DFT results

At the N12-SX level, omega-molybdenum shows an average DOS within approximately ±0.2 eV of the Fermi level of 0.926 states/eV per atom and an average Fermi velocity of 5.412 10⁵ m/s.
According to DFT-PBEsol, NbRu$_3$Si$_4$ in R3, no. 146 has a volume per atom of 13.5 Å³/atom.
At the r²SCAN+D4 level, rock-salt baria in Fm$\bar{3}$m, no. 225 (biaxially strained by +1.2% in the (001) plane) shows an E$_{strain}$ of 2.354 meV atom⁻¹ and an avg. in-plane stress (+ = tension) of 1.663 GPa.
According to DFT-r2SCAN, Sr$_6$S$_5$Se in C2/m, no. 12 has a cell parameter a of 7.449 angstrom, a cell length b of 12.90 angstrom, a lattice parameter c of 7.448 angstrom, a density of 3.764 g/cm³, a mean NN distance of 3.013 angstrom and a ∠(a, c) of the conventional cell of 109.5 degrees.
According to DFT-HSE06, HgSnF$_6$ in R$\bar{3}$, no. 148 has a theoretical energy band gap of 4.49 eV.
According to DFT-HSE06, NaLiTeO$_4$ in I$\bar{4}$, no. 82 (uniaxially strained by +1.6% along [110]) (remark: doubtful: two programs disagree under PBEsol) has a lattice parameter c of 7.995 angstrom.
According to HSEsol, Pd$_3$Pt$_3$Ag$_2$ in P2/m, no. 10 has an average DOS within approximately ±0.4 eV of the Fermi level of 0.690 states/eV per atom, a highest Γ-point phonon frequency of the simulation cell of 228.6 cm^-1 and a mixing energy relative to Pt$_3$Ag and Pd$_3$Ag in the R$\bar{3}$m structure of -16.47 meV atom⁻¹.
At the PET-OMat-S (machine-learned potential) level, CaInVF$_6$ in P312, no. 149 shows a Voigt–Reuss–Hill shear modulus of 10.06 GPa, an isotropic Young's modulus in the Voigt–Reuss–Hill (VRH) scheme of 26.87 GPa, an elastic constant C$_{11}$ of 60.45 GPa, an elastic constant C$_{12}$ of 39.03 GPa, an elastic constant C$_{13}$ of 16.57 GPa and an elastic constant C$_{33}$ of 23.49 GPa.